1. C28H26Cl6N4Pt (P-1): r²SCAN+rVV10 distance between the nearest nitrogen and hydrogen atoms 1.02 Å, distance between the nearest hydrogen and carbon atoms 1.08 Å, distance between the nearest nitrogen and carbon atoms 1.32 Å, C–C nearest-neighbor distance 1.36 Å, distance between the nearest platinum and chlorine atoms 2.33 Å
2. Sb3 Sn1 Y4 (Pm-3m): r²SCAN+rVV10 imaginary part of the interband dielectric function at 0.5 eV 31, imaginary part of the interband dielectric function at 0.75 eV 23, imaginary part of the interband dielectric function at 1 eV 13, imaginary part of the interband dielectric function at 1.25 eV 11, imaginary part of the interband dielectric function at 1.5 eV 10, imaginary part of the interband dielectric function at 2 eV 8.7
3. Mn4 Ru1 V5 (P4/mmm): r²SCAN ⟨q_Bader⟩(V) 0.70 e, ⟨q_Bader⟩(Mn) -0.56 e, ⟨q_Bader⟩(Ru) -1.24 e
4. Cs1 S4 V1 Y1 (P21/m): r²SCAN+rVV10 net spin moment 0.14 μ_B/atom
5. C2 La1 Rh1 (Cc): r²SCAN ε1 at 633 nm 12, imaginary part of the relative permittivity at 633 nm 19
6. Ca1 O8 P2 Sn1 (C2/c): r²SCAN me* (DOS) 0.70 m₀, effective density of states in the conduction band at 300 K 1.5e+19 per cm³, energy separation to the next conduction band 0.50 eV, hole effective mass mp* 2.4 m₀, density of states effective mass of holes 2.6 m₀, NV (300 K) 1.1e+20 per cm³
7. HfTi4Ni (P4/mmm): r²SCAN energy width ΔE of the hyperbolic window 0.00 eV, average interband ε₂ between 800 and 2500 nm 51
8. I6 K1 Sb1 V1 (P312): r²SCAN+U+rVV10 ⟨q_Bader⟩(K) 0.83 e, ⟨q_Bader⟩(V) 1.24 e, ⟨q_Bader⟩(Sb) 1.08 e, ⟨q_Bader⟩(I) -0.52 e
9. Fe1 In5 Sc1 (P4/mmm): r²SCAN (ρλ)_max (worst transport axis) 38.6 ×10⁻¹⁶ Ω m²
10. Mg5 Ni6 Sn1 (Cmmm): r²SCAN (ρλ)_max (worst transport axis) 12.1 ×10⁻¹⁶ Ω m², current spin polarization 49 %
11. Al2 Mn1 Ni1 (P4/mmm): r²SCAN distance between the nearest nickel and aluminum atoms 2.48 Å, distance between the nearest manganese and aluminum atoms 2.64 Å
12. Rb4AgAuSb2 (C2/m): HSE calculated band gap 1.72 eV
13. As5 Au1 Sr8 (I-4): r²SCAN+rVV10 shifted to the HSE06 gap calculated onset–gap separation (E_onset − E_gap) 0.17 eV, direct absorption onset at α = 10 μm⁻¹ 1.65 eV, direct-transition absorption coefficient α(589 nm) 26 per μm, ideal PCE at 0.5 μm absorber thickness (direct transitions only) 26.3 %
14. Co1 Cr4 Te8 (P-3m1): r²SCAN d ln M/d ln V 0.52, hydrostatic bulk modulus 41.7 GPa
15. Mo1 Ni1 P2 (P63/mmc): r²SCAN electronic DOS at the Fermi energy 0.26 per eV per atom
16. Cu1 In1 Pt1 Rh1 (F-43m): r²SCAN E_form -0.34 eV atom⁻¹
17. Cr1 Nb2 (I4/mmm): r²SCAN distance between the nearest niobium and chromium atoms 2.68 Å
18. Mg3 O6 W1 (Pa-3): r²SCAN shifted to the HSE06 gap refractive index n (λ → ∞) 1.88, electronic dielectric constant 3.55, index of refraction at 589 nm 1.93, Abbe number 30, direct absorption onset at α = 1 μm⁻¹ 5.24 eV, calculated onset–gap separation (E_onset − E_gap) 0.05 eV
19. Ag1 P2 Sc1 Se6 (P-31c): r²SCAN+rVV10 shifted to the HSE06 gap n⊥c (λ = 589 nm) 3.23, nc(589 nm) 2.74
20. Pt7Cu (Fm-3m): r²SCAN bulk modulus B0 261 GPa
21. Mn8 Mo1 Ta3 (P3m1): r²SCAN Mn–Mn nearest-neighbor distance 2.40 Å, distance between the nearest tantalum and manganese atoms 2.86 Å, distance between the nearest tantalum and molybdenum atoms 2.87 Å
22. BaCa3S4 (P4/mmm): r²SCAN+rVV10 stiffness matrix element C11 100 GPa, stiffness matrix element C12 46.9 GPa, stiffness matrix element C13 20.9 GPa, stiffness matrix element C33 129 GPa, stiffness matrix element C44 27.9 GPa, stiffness matrix element C66 52.5 GPa
23. Co1 Ir6 Rh1 (P4/mmm): r²SCAN net spin moment 0.00 μ_B/atom
24. WMoNi6 (Pmm2): r²SCAN V/N 11.6 Å3/atom
25. Br1 Te2 Tl5 (I4/mcm): r²SCAN+rVV10 shifted to the HSE06 gap refractive index n (λ → ∞) 3.62, electronic dielectric constant 13.1, index of refraction at 589 nm 4.87, static electronic birefringence 0.007, birefringence (λ = 589 nm) 0.029, direct absorption onset at α = 1 μm⁻¹ 1.25 eV
26. C4 Fe2 Na6 O16 S1 (Fddd): r²SCAN+U electric field gradient Vzz at Fe 17.6 ×10²¹ V/m², electric field gradient asymmetry η at the iron nucleus 0.50, electric field gradient Vzz at C 3.10 ×10²¹ V/m², electric field gradient asymmetry η at the carbon nucleus 0.08, electric field gradient Vzz at S 0.013 ×10²¹ V/m², electric field gradient asymmetry η at the sulfur nucleus 0.82
27. B1 Ga1 Pt6 Sr2 (R-3m): r²SCAN intraband plasma frequency 3.60 eV, square root of the mean-square Fermi velocity 5.22 ×10⁵ m/s, electrical resistivity times electron MFP 21.0 ×10⁻¹⁶ Ω m², lowest Drude plasma frequency 2.90 eV, maximum plasma energy ħω_p 3.90 eV, resistivity–mean free path product along the best axis 18.7 ×10⁻¹⁶ Ω m²
28. nickel tungsten oxide (P21/c): r²SCAN+U electron effective mass me* along the c direction 0.34 m₀, electron effective mass along the b axis 0.59 m₀, effective mass of electrons normal to the (100) plane 20 m₀
29. Li2AgAlF6 (R3): r²SCAN calculated minimum direct energy gap 3.88 eV
30. Ca2 Mn2 O5 (Pbam): r²SCAN+U G 72.8 GPa, Young's modulus (Y) 182 GPa, Poisson's ratio σ 0.25, calculated density 4.35 g/cm³, hydrostatic bulk modulus 119 GPa, universal elastic anisotropy (AU) 0.92
31. BaTe3O8 (C2/c): r²SCAN shifted to the HSE06 gap refractive index n (λ → ∞) 1.98, electronic dielectric constant 3.93, index of refraction at 589 nm 2.03, static electronic birefringence 0.136, birefringence (λ = 589 nm) 0.148, Abbe number 26
32. CaTiO(PO4) (C2/c): r²SCAN+U net spin moment 0.00 μ_B/atom